crystal, space group, functional, remark, electron effective mass m* [m0]
AlIn5N6, P31m, GGA-PBEsol, doubtful: the gap is so narrow that the bands may be inverted, 0.04